{"compound": "YSc2AlN4", "space_group": "Cm", "system": "+0.75% biaxial strain in the (100) plane", "method": "r²SCAN", "computed band gap [eV]": 0.81}